Relaxed structures from a DFT study of these cases:
- interstitial B in Ta4N5 (I4/m)
- a neutral N vacancy in Ta4N5 (I4/m); the lowest of the inequivalent N sites
- B trapped at a vacancy of N in Ta4N5 (I4/m); the lowest of the inequivalent N sites
- a neutral Ta vacancy in Ta4N5 (I4/m)
- B trapped at a vacancy of Ta in Ta4N5 (I4/m)
- B migration by the interstitial mechanism in Ta4N5 (I4/m)

They can include metastable forms, forms that only their symmetry keeps from distorting, and reference structures, such as a clean host or a free molecule. Many lattices were held, and may come from another functional. Learned potentials proposed many of the starting structures, and made any amorphous part.

A perfect crystal (Ta4N5), loosely relaxed in PBEsol with the lattice free:
{"group": "I4/m", "cell": {"a": 6.827, "c": 4.261}, "sites": [["N", "2b", 0, 0, 0.5], ["N", "8h", 0.0917, 0.6939, 0], ["Ta", "8h", 0.1048, 0.7155, 0.5]]}

A perfect crystal (Ta4N5), loosely relaxed in RPBE with the lattice free:
{"group": "I4/m", "cell": {"a": 6.926, "c": 4.312}, "sites": [["N", "2b", 0, 0, 0.5], ["N", "8h", 0.0918, 0.6926, 0], ["Ta", "8h", 0.1049, 0.7165, 0.5]]}

A perfect crystal (Ta4N5), loosely relaxed in r2SCAN+rVV10 with the lattice free:
{"group": "I4/m", "cell": {"a": 6.86, "c": 4.267}, "sites": [["N", "2b", 0, 0, 0.5], ["N", "8h", 0.0914, 0.6918, 0], ["Ta", "8h", 0.1055, 0.7169, 0.5]]}

A perfect crystal (Ta4N5), loosely relaxed in r2SCAN with the lattice free:
{"group": "I4/m", "cell": {"a": 6.873, "c": 4.274}, "sites": [["N", "2b", 0, 0, 0.5], ["N", "8h", 0.0916, 0.6913, 0], ["Ta", "8h", 0.1055, 0.7172, 0.5]]}

A supercell (1 B, 75 N and 60 Ta atoms), relaxed in r2SCAN:
136
Lattice="10.3099 -3.4366 6.411 -3.4366 -10.3099 -6.411 3.4366 10.3099 -6.411" pbc="T T T"
Ta 1.945 -0.719 -10.726
N 0.002 -0.007 -10.697
Ta 0.731 1.935 -10.717
N 0.646 -4.746 -8.558
N 3.451 -3.444 -8.559
N -0.64 -2.137 -8.555
Ta 4.176 -1.511 -8.554
N 2.135 -0.655 -8.554
N 4.735 0.694 -8.55
Ta 2.676 1.448 -8.566
Ta 1.447 4.178 -8.554
Ta 1.498 -2.715 -8.523
N 6.252 -2.122 -8.528
N 3.389 3.364 -8.543
N 2.128 6.249 -8.548
N 2.833 -5.516 -6.459
Ta -0.738 -8.839 -6.363
Ta 1.931 -7.551 -6.419
N -0.038 -6.895 -6.417
Ta -1.964 -6.135 -6.384
Ta 0.708 -4.965 -6.393
N -1.311 -4.058 -6.431
N 5.545 -4.073 -6.423
N 1.349 -2.839 -6.448
N 8.174 -2.798 -6.43
Ta 6.13 -1.962 -6.352
N 4.055 -1.323 -6.417
Ta 1.94 -0.726 -6.381
Ta 8.814 -0.72 -6.376
N 6.872 -0.011 -6.407
Ta 4.935 0.712 -6.378
N 2.809 1.307 -6.434
Ta 0.733 1.948 -6.359
Ta 7.6 1.933 -6.396
N 5.556 2.804 -6.414
N 4.078 5.564 -6.436
N 2.802 8.162 -6.423
Ta 6.134 4.914 -6.333
Ta 2.613 -5.563 -4.411
Ta 1.343 -2.588 -4.379
Ta 1.533 -9.591 -4.29
N -0.61 -8.995 -4.254
Ta 4.201 -8.329 -4.308
N 2.101 -7.553 -4.27
N 4.717 -6.21 -4.252
Ta 9.607 -5.385 -4.306
N 7.513 -4.769 -4.258
Ta 5.404 -4.108 -4.308
Ta 8.369 -2.721 -4.271
N -0.681 -2.121 -4.266
N 6.32 -2.084 -4.26
Ta 4.22 -1.496 -4.267
N 8.998 -0.632 -4.276
N 4.753 0.64 -4.259
Ta 2.708 1.482 -4.304
Ta 9.575 1.5 -4.295
N 7.5 2.128 -4.263
Ta 5.392 2.722 -4.307
N 3.44 3.424 -4.284
Ta 1.503 4.161 -4.301
Ta 8.363 4.167 -4.311
Ta 4.154 5.371 -4.318
N 2.122 6.247 -4.256
N 0.628 -4.746 -4.244
N 2.13 -0.625 -4.244
N 6.244 4.759 -4.228
N 4.756 7.502 -4.241
N 3.341 -3.487 -4.004
B 2.789 -3.8 -2.648
N 2.89 -5.188 -2.16
Ta 7.608 -4.891 -2.152
N 1.687 -2.945 -2.167
Ta 6.162 -1.949 -2.168
Ta 8.832 -0.733 -2.173
Ta 0.747 1.971 -2.155
N 5.563 -10.941 -2.117
N 8.169 -9.669 -2.139
Ta 6.116 -8.811 -2.142
N 4.03 -8.161 -2.143
Ta 1.984 -7.614 -2.102
Ta 8.838 -7.622 -2.139
N 6.916 -6.874 -2.137
Ta 4.992 -6.169 -2.124
Ta 0.626 -5.029 -2.103
N 5.592 -4.084 -2.127
N 8.203 -2.802 -2.112
N 4.07 -1.315 -2.11
N 10.946 -1.318 -2.13
Ta 1.929 -0.717 -2.111
N 6.887 0 -2.138
Ta 4.944 0.694 -2.144
N 2.783 1.295 -2.127
N 9.674 1.306 -2.139
Ta 7.609 1.948 -2.126
N 5.561 2.778 -2.148
N 8.195 4.072 -2.138
Ta 6.165 4.908 -2.113
N 11.043 5.572 -2.138
Ta 8.832 6.157 -2.129
N 7.501 -11.624 -0.027
N 6.248 -9.002 -0.012
N 4.738 -6.237 -0.031
Ta 9.635 -5.368 0.006
N 7.525 -4.749 -0.008
Ta 5.383 -4.155 0.05
N 10.303 -3.414 0.004
N 6.246 -2.125 -0.011
Ta 4.177 -1.519 0.028
N 2.128 -0.624 -0.007
N 9.004 -0.639 -0.022
N 4.738 0.648 -0.006
N 11.616 0.615 -0.01
Ta 9.575 1.487 0.02
N 7.488 2.135 -0.015
Ta 12.256 2.681 0.03
N 10.333 3.431 0.01
Ta 8.407 4.147 0.019
Ta 11.04 5.392 0.045
N 3.442 -3.448 0.067
Ta 1.497 -2.682 0.053
Ta 8.343 -2.703 0.056
N 8.171 -9.703 2.147
Ta 8.83 -7.642 2.102
N 6.876 -6.891 2.124
Ta 7.592 -4.973 2.112
N 8.214 -2.828 2.139
Ta 6.171 -1.935 2.137
N 4.082 -1.287 2.147
Ta 8.818 -0.721 2.136
N 6.897 0.022 2.134
N 9.693 1.308 2.147
N 5.594 -4.062 2.168
N 10.935 -1.319 2.156
Ta 8.338 -2.692 4.219
Ta 9.634 -5.403 4.298
N 10.291 -3.402 4.275

A supercell (1 B, 75 N and 60 Ta atoms), relaxed in r2SCAN:
136
Lattice="10.3099 -3.4366 6.411 -3.4366 -10.3099 -6.411 3.4366 10.3099 -6.411" pbc="T T T"
Ta 1.914 -0.734 -10.706
Ta 0.735 1.951 -10.712
Ta 1.479 -2.719 -8.556
Ta 4.163 -1.492 -8.565
N 3.436 3.385 -8.579
N 2.113 6.248 -8.576
N 0.651 -4.771 -8.519
N 3.433 -3.449 -8.506
N -0.693 -2.148 -8.526
N 6.242 -2.127 -8.549
N 2.125 -0.651 -8.535
N 4.746 0.662 -8.521
Ta 2.697 1.464 -8.541
Ta 1.494 4.17 -8.512
Ta -0.75 -8.843 -6.373
N 0.004 -6.92 -6.371
Ta -1.938 -6.16 -6.41
N 5.637 -4.097 -6.412
N 1.27 -2.817 -6.445
N 8.221 -2.808 -6.409
Ta 6.17 -1.957 -6.389
N 4.082 -1.294 -6.434
Ta 1.957 -0.728 -6.359
Ta 8.811 -0.713 -6.424
N 6.872 0.005 -6.399
Ta 4.945 0.741 -6.35
N 2.825 1.323 -6.431
Ta 0.737 1.926 -6.388
Ta 7.602 1.964 -6.401
N 5.543 2.789 -6.431
N 4.1 5.559 -6.449
N 2.829 8.181 -6.433
Ta 1.962 -7.625 -6.273
N 2.799 -5.589 -6.308
Ta 0.624 -4.955 -6.318
Ta 6.09 4.822 -6.285
Ta 4.904 7.633 -6.29
B 3.375 -5.185 -5.02
N 3.3 -3.819 -4.466
N 4.417 -6.098 -4.386
Ta 1.49 -9.659 -4.274
Ta 4.126 -8.324 -4.27
N 2.067 -7.57 -4.267
Ta 9.625 -5.38 -4.29
N 0.636 -4.717 -4.262
N 7.535 -4.745 -4.274
N 10.301 -3.42 -4.272
Ta 1.52 -2.715 -4.323
Ta 8.346 -2.698 -4.254
N -0.622 -2.131 -4.269
N 6.274 -2.095 -4.253
Ta 4.156 -1.601 -4.317
N 9.008 -0.627 -4.29
N 4.75 0.604 -4.271
Ta 2.705 1.469 -4.303
Ta 9.57 1.495 -4.271
N 7.488 2.139 -4.276
Ta 5.394 2.738 -4.256
N 3.429 3.417 -4.263
Ta 8.398 4.149 -4.266
Ta 1.503 4.154 -4.316
Ta 4.148 5.351 -4.277
N -0.628 -9.031 -4.25
Ta 5.409 -4.098 -4.246
N 2.132 -0.64 -4.243
N 6.262 4.789 -4.202
N 2.149 6.232 -4.249
N 4.791 7.462 -4.223
Ta 2.001 -7.584 -2.265
Ta 0.655 -4.997 -2.263
Ta 3.46 -3.463 -2.298
N 8.158 -9.665 -2.164
Ta 6.102 -8.797 -2.168
N 6.889 -6.9 -2.166
Ta 4.908 -6.192 -2.169
Ta 7.548 -4.966 -2.164
Ta 6.268 -1.854 -2.154
Ta 1.886 -0.634 -2.167
Ta 4.891 0.732 -2.182
N 5.562 -10.932 -2.14
N 4.039 -8.223 -2.129
Ta 8.896 -7.652 -2.06
N 2.779 -5.516 -2.067
N 5.554 -4.024 -2.108
N 1.379 -2.824 -2.12
N 8.219 -2.837 -2.137
N 4.079 -1.349 -2.11
N 10.953 -1.309 -2.138
Ta 8.857 -0.73 -2.143
N 6.898 0.058 -2.145
N 2.821 1.326 -2.129
N 9.701 1.318 -2.131
Ta 0.745 1.966 -2.128
Ta 7.63 1.956 -2.149
N 5.575 2.764 -2.085
N 8.188 4.07 -2.145
Ta 6.13 4.906 -2.146
N 10.983 5.559 -2.128
Ta 8.828 6.153 -2.135
Ta 8.491 4.089 -0.097
N 7.491 -11.631 -0.008
N 6.243 -9.008 -0.016
N 8.921 -7.472 0.006
N 4.74 -6.245 -0.003
N 7.514 -4.75 -0.023
Ta 5.405 -4.186 0.031
N 3.414 -3.473 -0.022
N 10.31 -3.429 0.016
Ta 8.341 -2.692 -0.03
N 6.254 -2.124 -0.027
N 2.137 -0.639 -0.039
N 9.024 -0.628 0.013
N 4.748 0.638 -0.021
N 11.643 0.613 0.004
Ta 9.593 1.492 0.001
N 7.51 2.116 -0.014
Ta 12.328 2.675 -0.003
N 10.397 3.428 0.007
Ta 11.087 5.399 0.018
Ta 9.594 -5.345 0.053
Ta 4.2 -1.475 0.101
Ta 8.827 -7.624 2.081
N 6.879 -6.873 2.14
Ta 7.59 -4.917 2.131
N 5.552 -4.06 2.138
N 8.186 -2.797 2.13
Ta 6.159 -1.942 2.116
N 10.929 -1.306 2.147
Ta 8.812 -0.714 2.15
N 6.889 0.005 2.139
N 9.681 1.321 2.123
N 8.168 -9.676 2.152
N 4.034 -1.389 2.172
Ta 9.581 -5.429 4.237
N 10.271 -3.428 4.259
Ta 8.35 -2.696 4.278

A supercell (74 N and 60 Ta atoms), relaxed in r2SCAN:
134
Lattice="10.3099 -3.4366 6.411 -3.4366 -10.3099 -6.411 3.4366 10.3099 -6.411" pbc="T T T"
Ta 1.915 -0.732 -10.673
Ta 0.721 1.944 -10.675
N 3.412 -3.448 -8.566
Ta 1.462 -2.727 -8.594
N -0.656 -2.149 -8.581
N 6.229 -2.132 -8.563
Ta 4.136 -1.508 -8.572
N 4.721 0.615 -8.554
Ta 2.687 1.493 -8.586
N 3.425 3.427 -8.572
Ta 1.472 4.15 -8.559
N 2.111 6.226 -8.584
N 0.607 -4.762 -8.542
N 2.101 -0.64 -8.548
Ta -0.762 -8.832 -6.429
Ta 1.912 -7.608 -6.427
N -0.026 -6.885 -6.427
Ta -1.991 -6.164 -6.427
N 2.771 -5.579 -6.431
Ta 0.704 -4.944 -6.42
N -1.33 -4.077 -6.428
N 5.54 -4.056 -6.43
N 1.283 -2.805 -6.429
N 8.151 -2.721 -6.428
Ta 6.138 -1.928 -6.418
N 4.053 -1.321 -6.433
Ta 1.937 -0.734 -6.423
N 6.846 0.001 -6.426
Ta 4.886 0.734 -6.427
N 2.782 1.295 -6.426
Ta 0.701 1.936 -6.43
Ta 7.533 1.958 -6.427
N 5.505 2.785 -6.428
N 4.048 5.571 -6.432
N 2.79 8.203 -6.426
Ta 1.474 -9.602 -4.268
N -0.642 -9.014 -4.303
Ta 4.126 -8.373 -4.256
N 2.103 -7.51 -4.312
N 4.737 -6.251 -4.274
Ta 2.702 -5.386 -4.261
Ta 9.568 -5.395 -4.323
N 0.604 -4.765 -4.308
N 7.493 -4.741 -4.284
Ta 5.364 -4.161 -4.33
N 3.413 -3.447 -4.292
N 10.29 -3.437 -4.287
Ta 1.463 -2.727 -4.265
Ta 8.358 -2.72 -4.277
N -0.657 -2.152 -4.276
N 6.232 -2.129 -4.286
Ta 4.137 -1.509 -4.292
N 8.983 -0.653 -4.288
N 2.099 -0.64 -4.304
N 4.719 0.614 -4.301
Ta 2.688 1.496 -4.266
N 7.494 2.119 -4.291
Ta 5.372 2.692 -4.269
N 3.423 3.428 -4.283
Ta 1.469 4.151 -4.295
Ta 8.355 4.155 -4.312
N 6.228 4.736 -4.307
Ta 4.141 5.365 -4.257
N 2.11 6.225 -4.27
N 4.731 7.487 -4.306
Ta 9.567 1.45 -4.244
N 5.547 -10.964 -2.155
N 8.19 -9.697 -2.168
Ta 6.131 -8.857 -2.2
N 4.057 -8.192 -2.153
Ta 1.936 -7.619 -2.175
Ta 0.705 -4.943 -2.195
N 5.544 -4.078 -2.171
N 8.171 -2.814 -2.15
Ta 6.128 -1.96 -2.151
N 4.045 -1.322 -2.152
Ta 1.918 -0.732 -2.186
Ta 8.795 -0.733 -2.167
N 6.852 -0.013 -2.161
Ta 4.91 0.708 -2.176
Ta 0.72 1.941 -2.177
Ta 7.564 1.94 -2.187
N 8.171 4.06 -2.166
Ta 6.137 4.922 -2.192
N 10.928 5.566 -2.162
Ta 8.771 -7.607 -2.113
N 6.836 -6.897 -2.146
Ta 4.916 -6.155 -2.137
N 2.788 -5.576 -2.133
Ta 7.57 -4.947 -2.117
N 1.295 -2.82 -2.136
N 10.908 -1.319 -2.143
N 2.796 1.297 -2.141
N 9.645 1.297 -2.124
N 5.538 2.8 -2.132
Ta 8.801 6.15 -2.118
N 7.479 -11.622 -0.016
Ta 5.444 -10.909 -0.017
N 4.738 -6.265 -0.019
Ta 2.69 -5.395 -0.009
Ta 9.567 -5.384 -0.019
N 7.469 -4.762 -0.015
Ta 5.341 -4.179 -0.013
N 3.415 -3.435 -0.013
N 10.3 -3.45 -0.017
Ta 1.479 -2.731 -0.012
Ta 8.352 -2.737 -0.017
N 6.222 -2.14 -0.022
Ta 4.148 -1.477 -0.007
N 2.11 -0.648 -0.019
N 8.983 -0.64 -0.016
N 4.723 0.629 -0.017
N 11.612 0.626 -0.017
Ta 9.591 1.507 -0.017
N 7.499 2.128 -0.016
Ta 12.242 2.713 -0.015
N 10.283 3.441 -0.016
Ta 8.314 4.173 -0.011
Ta 11.009 5.36 -0.02
N 8.191 -9.697 2.136
Ta 8.768 -7.607 2.08
N 6.835 -6.898 2.113
Ta 7.57 -4.947 2.087
N 5.544 -4.076 2.14
N 8.17 -2.812 2.117
Ta 6.126 -1.959 2.109
N 4.041 -1.325 2.125
N 10.909 -1.318 2.109
Ta 8.798 -0.734 2.135
N 6.853 -0.015 2.127
N 9.645 1.298 2.091
Ta 8.355 -2.721 4.244
Ta 9.568 -5.395 4.293
N 10.289 -3.439 4.254

A supercell (1 B, 74 N and 60 Ta atoms), relaxed in r2SCAN:
135
Lattice="10.3099 -3.4366 6.411 -3.4366 -10.3099 -6.411 3.4366 10.3099 -6.411" pbc="T T T"
Ta 1.914 -0.74 -10.691
N 0.026 0.012 -10.686
Ta 0.749 2.057 -10.684
N 0.627 -4.751 -8.574
Ta 4.154 -1.496 -8.568
N 2.127 -0.629 -8.565
Ta 1.452 4.16 -8.576
N 3.437 -3.442 -8.546
Ta 1.495 -2.718 -8.518
N -0.631 -2.134 -8.526
N 6.242 -2.132 -8.541
N 4.747 0.629 -8.546
Ta 2.73 1.512 -8.526
N 3.435 3.448 -8.495
N 2.137 6.235 -8.522
N -0.004 -6.862 -6.465
Ta 0.728 -4.946 -6.453
Ta 8.823 -0.744 -6.459
Ta -0.706 -8.796 -6.435
Ta 1.932 -7.589 -6.415
Ta 4.922 -6.154 -6.375
Ta -1.988 -6.149 -6.384
N 2.813 -5.55 -6.39
N -1.299 -4.076 -6.438
N 5.566 -4.073 -6.433
N 1.312 -2.812 -6.399
N 8.184 -2.813 -6.382
Ta 6.141 -1.944 -6.39
N 4.065 -1.308 -6.424
Ta 1.942 -0.721 -6.433
N 6.882 -0.008 -6.409
Ta 4.938 0.714 -6.409
N 2.799 1.313 -6.404
Ta 7.586 1.938 -6.368
Ta 0.713 1.95 -6.435
N 5.57 2.808 -6.41
N 4.062 5.554 -6.391
N 2.806 8.175 -6.432
Ta 1.475 -9.584 -4.271
N -0.637 -9.035 -4.275
Ta 4.155 -8.375 -4.274
N 2.122 -7.509 -4.276
N 4.76 -6.259 -4.272
B -1.952 -6.231 -4.275
Ta 2.725 -5.374 -4.282
Ta 9.587 -5.377 -4.272
N 7.475 -4.76 -4.276
N 0.672 -4.708 -4.271
Ta 5.367 -4.154 -4.277
N 3.431 -3.424 -4.277
Ta 8.413 -2.772 -4.272
Ta 1.498 -2.703 -4.281
N -0.618 -2.06 -4.277
N 6.241 -2.125 -4.273
Ta 4.157 -1.481 -4.278
N 9.002 -0.661 -4.275
N 2.121 -0.621 -4.271
N 4.753 0.623 -4.276
Ta 2.715 1.472 -4.273
Ta 9.636 1.463 -4.273
N 7.518 2.107 -4.275
Ta 5.366 2.716 -4.273
N 3.44 3.431 -4.275
Ta 8.378 4.15 -4.278
Ta 1.519 4.155 -4.274
N 6.236 4.729 -4.271
Ta 4.167 5.391 -4.283
N 2.112 6.246 -4.274
N 4.746 7.503 -4.272
N 5.547 -10.936 -2.165
N 8.156 -9.678 -2.155
Ta 6.147 -8.81 -2.19
Ta 8.812 -7.585 -2.186
N 6.868 -6.87 -2.158
Ta 4.92 -6.155 -2.17
N 2.81 -5.553 -2.163
Ta 7.594 -4.926 -2.169
N 1.311 -2.808 -2.153
N 8.185 -2.814 -2.167
Ta 6.143 -1.944 -2.156
Ta 7.587 1.94 -2.182
Ta 8.82 6.152 -2.178
N 4.065 -8.178 -2.111
Ta 1.933 -7.59 -2.137
Ta 0.728 -4.943 -2.089
N 5.567 -4.074 -2.117
N 4.068 -1.307 -2.127
N 10.934 -1.336 -2.126
Ta 1.942 -0.721 -2.111
Ta 8.822 -0.743 -2.092
N 6.882 -0.007 -2.14
Ta 4.938 0.714 -2.144
N 2.8 1.312 -2.145
N 9.647 1.303 -2.108
Ta 0.713 1.948 -2.116
N 5.568 2.808 -2.138
N 8.185 4.071 -2.125
Ta 6.153 4.925 -2.097
N 10.947 5.556 -2.125
N 7.498 -11.646 -0.012
N 6.209 -9.007 -0.03
N 4.75 -6.238 -0.016
Ta 2.716 -5.385 -0.034
Ta 9.593 -5.377 0.03
N 7.512 -4.751 -0.011
Ta 5.385 -4.159 0.042
N 3.439 -3.443 -0.001
N 10.308 -3.434 -0.012
Ta 1.495 -2.719 -0.026
Ta 8.362 -2.717 -0.04
N 6.241 -2.131 -0.01
Ta 4.154 -1.497 0.021
N 2.125 -0.628 0.013
N 8.985 -0.626 0.028
N 4.744 0.631 -0.002
N 11.593 0.633 0.017
N 7.503 2.133 -0.026
Ta 12.246 2.726 0.049
N 10.304 3.439 0.02
Ta 11.031 5.386 0.027
Ta 9.583 1.498 0.05
Ta 8.836 -7.575 2.136
N 6.879 -6.885 2.136
Ta 7.58 -4.927 2.14
N 5.543 -4.062 2.138
N 8.173 -2.794 2.136
Ta 6.159 -1.931 2.134
N 4.064 -1.319 2.137
N 10.957 -1.308 2.136
Ta 8.815 -0.722 2.138
N 6.865 0.003 2.137
N 9.693 1.32 2.136
Ta 9.592 -5.38 4.24
N 10.308 -3.436 4.284
Ta 8.362 -2.718 4.311

A supercell (75 N and 59 Ta atoms), relaxed in r2SCAN:
134
Lattice="10.3099 -3.4366 6.411 -3.4366 -10.3099 -6.411 3.4366 10.3099 -6.411" pbc="T T T"
N -0.002 -0.01 -10.682
Ta 1.943 -0.725 -10.638
Ta 0.722 1.939 -10.643
N 0.639 -4.755 -8.574
Ta 1.483 -2.72 -8.595
N -0.627 -2.127 -8.567
N 6.236 -2.141 -8.564
N 4.749 0.658 -8.566
Ta 2.708 1.502 -8.589
N 2.128 6.233 -8.555
N 3.43 -3.435 -8.547
Ta 4.158 -1.478 -8.505
N 2.119 -0.624 -8.527
N 3.465 3.426 -8.517
Ta 1.511 4.151 -8.514
Ta -0.727 -8.839 -6.412
Ta 1.885 -7.594 -6.411
N -0.029 -6.852 -6.411
Ta -1.953 -6.147 -6.411
N 2.793 -5.577 -6.411
Ta 0.733 -4.891 -6.411
N -1.324 -4.065 -6.411
N 5.537 -4.057 -6.411
N 1.288 -2.805 -6.411
N 8.172 -2.794 -6.411
Ta 6.153 -1.927 -6.412
N 4.026 -1.408 -6.41
Ta 1.942 -0.736 -6.41
Ta 8.803 -0.739 -6.412
N -0.002 -0.009 -6.411
N 6.895 0.018 -6.412
Ta 4.927 0.628 -6.412
N 2.793 1.272 -6.411
Ta 0.707 1.932 -6.412
N 5.533 2.728 -6.41
N 4.099 5.62 -6.411
N 2.812 8.193 -6.411
Ta 5.422 2.724 -4.404
Ta 8.229 4.181 -4.357
Ta 1.512 -9.601 -4.284
N -0.625 -8.991 -4.299
Ta 4.168 -8.328 -4.342
N 2.143 -7.511 -4.266
Ta 2.71 -5.375 -4.3
Ta 9.577 -5.394 -4.316
N 7.503 -4.753 -4.264
Ta 5.375 -4.168 -4.324
N 3.43 -3.435 -4.274
N -0.627 -2.128 -4.255
N 6.237 -2.141 -4.259
Ta 4.158 -1.478 -4.317
N 2.119 -0.625 -4.295
N 8.998 -0.632 -4.306
N 4.75 0.658 -4.257
Ta 9.613 1.53 -4.308
N 3.465 3.426 -4.304
Ta 1.511 4.151 -4.308
Ta 4.191 5.358 -4.342
N 2.128 6.234 -4.267
N 4.753 7.501 -4.318
N 4.749 -6.231 -4.242
N 0.639 -4.755 -4.248
Ta 1.483 -2.72 -4.227
Ta 8.365 -2.725 -4.228
Ta 2.708 1.502 -4.233
N 7.513 2.116 -4.24
N 6.199 4.705 -4.219
N 8.174 -9.681 -2.158
N 4.077 -8.194 -2.172
N 2.763 -5.604 -2.192
N 5.548 -4.082 -2.157
N 4.071 -1.286 -2.166
Ta 1.943 -0.725 -2.184
Ta 8.815 -0.732 -2.186
N 9.673 1.305 -2.163
Ta 0.722 1.939 -2.179
N 8.186 4.079 -2.168
N 5.561 -10.941 -2.105
Ta 6.176 -8.779 -2.103
Ta 8.817 -7.582 -2.118
N 6.835 -6.853 -2.119
Ta 4.792 -6.129 -2.053
Ta 0.754 -4.951 -2.069
Ta 7.585 -4.959 -2.121
N 1.316 -2.809 -2.093
N 8.19 -2.823 -2.113
Ta 6.159 -1.93 -2.124
N 10.931 -1.317 -2.113
N -0.002 -0.01 -2.139
N 6.893 0.019 -2.138
Ta 4.949 0.708 -2.127
N 2.812 1.319 -2.113
Ta 7.605 1.982 -2.069
N 5.58 2.799 -2.144
Ta 6.147 4.936 -2.112
N 10.94 5.557 -2.147
Ta 8.811 6.141 -2.087
Ta 1.985 -7.586 -2.007
N 7.529 -11.612 0
N 6.24 -8.994 0
Ta 4.16 -8.3 0
N 4.756 -6.226 0
Ta 9.565 -5.385 0
N 7.463 -4.742 0
Ta 5.329 -4.229 0.001
N 3.53 -3.286 0
Ta 1.661 -2.835 0
Ta 8.36 -2.725 -0.001
N 6.215 -2.163 0
Ta 4.276 -1.305 0
N 2.173 -0.725 0
N 9.008 -0.639 0
N 11.637 0.633 0
N 4.817 0.684 0
Ta 9.592 1.49 0
N 7.486 2.112 0
Ta 12.263 2.73 0
N 10.306 3.434 0
Ta 8.366 4.153 0
Ta 11.015 5.385 0
Ta 8.817 -7.582 2.118
N 6.835 -6.853 2.119
Ta 7.585 -4.959 2.121
N 8.19 -2.823 2.113
Ta 6.16 -1.929 2.125
N 10.932 -1.317 2.113
N 6.894 0.019 2.138
N 8.175 -9.681 2.158
N 5.549 -4.082 2.158
N 4.071 -1.286 2.166
Ta 8.816 -0.731 2.187
N 9.673 1.305 2.163
Ta 8.365 -2.725 4.229
Ta 9.577 -5.394 4.316

A supercell (1 B, 75 N and 59 Ta atoms), relaxed in r2SCAN:
135
Lattice="10.3099 -3.4366 6.411 -3.4366 -10.3099 -6.411 3.4366 10.3099 -6.411" pbc="T T T"
Ta 1.946 -0.736 -10.724
N 0.002 -0.002 -10.683
Ta 0.73 1.941 -10.636
N 0.621 -4.748 -8.579
N 3.434 -3.448 -8.576
N -0.621 -2.109 -8.552
N 6.242 -2.134 -8.555
N 2.137 -0.637 -8.575
N 4.754 0.641 -8.579
Ta 2.712 1.489 -8.569
Ta 1.51 4.142 -8.578
Ta 1.505 -2.73 -8.516
Ta 4.166 -1.478 -8.493
N 3.459 3.412 -8.534
N 2.129 6.241 -8.522
N 2.793 -5.559 -6.465
Ta 0.727 -4.92 -6.459
Ta -0.709 -8.811 -6.436
N 0.002 -6.865 -6.434
Ta -1.935 -6.159 -6.427
Ta 4.919 -6.142 -6.392
N -1.295 -4.077 -6.405
N 5.584 -4.077 -6.411
N 1.329 -2.832 -6.408
N 8.209 -2.798 -6.402
Ta 6.165 -1.947 -6.4
N 4.043 -1.404 -6.419
Ta 1.92 -0.735 -6.423
Ta 8.825 -0.709 -6.423
N 0 0.004 -6.423
N 6.89 0.006 -6.413
Ta 4.92 0.646 -6.426
N 2.795 1.272 -6.403
Ta 0.734 1.952 -6.436
Ta 7.538 1.969 -6.407
N 5.494 2.727 -6.422
N 4.039 5.587 -6.419
N 2.821 8.182 -6.386
B 6.836 5.242 -5.751
N 6.249 4.789 -4.455
Ta 4.165 -1.474 -4.351
Ta 5.398 2.706 -4.408
Ta 1.496 -9.588 -4.332
N -0.626 -9.005 -4.299
Ta 4.149 -8.37 -4.321
N 2.137 -7.522 -4.279
N 4.768 -6.252 -4.303
Ta 2.726 -5.382 -4.312
N 0.654 -4.761 -4.266
N 7.498 -4.74 -4.28
N 3.434 -3.427 -4.286
Ta 1.488 -2.729 -4.3
Ta 8.363 -2.715 -4.3
N -0.625 -2.138 -4.288
N 2.135 -0.644 -4.257
N 9.01 -0.635 -4.262
N 4.746 0.647 -4.253
Ta 9.585 1.492 -4.316
N 7.515 2.134 -4.262
N 3.438 3.42 -4.292
Ta 4.122 5.376 -4.332
N 2.096 6.243 -4.301
N 4.722 7.502 -4.262
Ta 9.579 -5.38 -4.234
Ta 5.372 -4.154 -4.23
N 6.237 -2.118 -4.249
Ta 2.712 1.485 -4.235
Ta 1.496 4.15 -4.239
Ta 8.442 4.131 -4.182
N 5.567 -10.953 -2.152
N 4.08 -8.168 -2.151
Ta 8.791 -7.576 -2.17
Ta 4.733 -6.06 -2.195
N 2.738 -5.59 -2.187
N 1.331 -2.826 -2.152
N 8.168 -2.793 -2.156
N 9.692 1.31 -2.165
Ta 0.724 1.935 -2.165
N 5.579 2.812 -2.208
Ta 6.13 4.907 -2.185
Ta 8.8 6.158 -2.178
N 8.167 -9.683 -2.125
Ta 6.169 -8.752 -2.093
N 6.79 -6.819 -2.098
Ta 0.753 -4.969 -2.066
Ta 7.599 -4.963 -2.129
N 5.545 -4.072 -2.107
Ta 6.144 -1.952 -2.082
N 4.085 -1.31 -2.143
N 10.933 -1.329 -2.124
Ta 1.971 -0.75 -2.086
Ta 8.814 -0.694 -2.096
N 0.022 -0.007 -2.123
N 6.87 0.005 -2.123
Ta 4.939 0.744 -2.077
N 2.814 1.312 -2.129
Ta 7.599 1.944 -2.105
N 8.186 4.068 -2.11
N 10.939 5.544 -2.132
Ta 1.978 -7.609 -2.026
N 7.509 -11.604 0.008
N 6.229 -8.961 -0.005
Ta 9.596 -5.386 -0.046
N 7.538 -4.737 0.026
Ta 5.443 -4.043 0.01
Ta 1.474 -2.761 -0.009
Ta 8.38 -2.709 -0.005
N 6.315 -2.024 -0.002
Ta 4.155 -1.614 0.027
N 2.126 -0.671 0.011
N 9.002 -0.616 0.006
N 4.741 0.586 0.008
N 11.609 0.653 0.002
Ta 9.576 1.501 -0.004
N 7.484 2.12 -0.004
Ta 5.378 2.712 -0.037
Ta 12.251 2.721 -0.017
N 10.294 3.439 -0.01
Ta 11.034 5.371 -0.032
N 4.404 -6.031 0.06
N 3.385 -3.647 0.155
N 8.196 -9.685 2.113
N 6.925 -6.881 2.139
N 5.618 -4.078 2.134
Ta 6.162 -1.956 2.091
N 10.944 -1.322 2.109
Ta 8.827 -0.704 2.115
N 6.873 0.001 2.122
Ta 8.866 -7.618 2.183
Ta 7.629 -4.929 2.192
N 8.193 -2.795 2.163
N 4.077 -1.313 2.162
N 9.68 1.313 2.172
Ta 9.607 -5.381 4.294
Ta 8.377 -2.729 4.32
